{"compound": "cubic GaNiIrCd", "space_group": "F-43m", "method": "vdW-DF-C09", "remark": "without LO-TO splitting", "ω_max(Γ) [cm^-1]": 209}
{"compound": "tetragonal NiCu4Pt2Rh", "space_group": "I4/mmm", "system": "-0.5% isotropic strain within the (001) plane", "method": "GGA-PBEsol", "cell volume per atom [Å^3/atom]": 12.5}
{"compound": "tetragonal CFN", "space_group": "I4mm", "system": "external pressure of 4 GPa", "method": "rVV10", "lowest ω_opt(Γ) (< 0 if imaginary) [cm^-1]": 217.9}
{"compound": "triclinic CdZn3Pt4Hf4", "space_group": "P-1", "system": "+1.2% isotropic strain within the (010) plane", "method": "MACE-MPA-0 (machine-learned potential)", "strain energy per atom [meV/atom]": 3.979, "mean in-plane normal stress in the tension-positive convention [GPa]": 2.969}